Ru5Al [P-62m] by r2SCAN → resistivity from phonons at 300 K (in the basal plane) 65.82 μΩ cm, resistivity from phonons at 300 K (along c) 67.80 μΩ cm, electron-phonon coupling constant λ 1.046, electrons' mean free path at 300 K 1.588 nm
LaPdGe2Si [I4mm] by r2SCAN → resistivity from phonons at 300 K (in the basal plane) 13.52 μΩ cm, resistivity from phonons at 300 K (along c) 42.95 μΩ cm, electron-phonon coupling constant λ 0.358, electrons' mean free path at 300 K 10.92 nm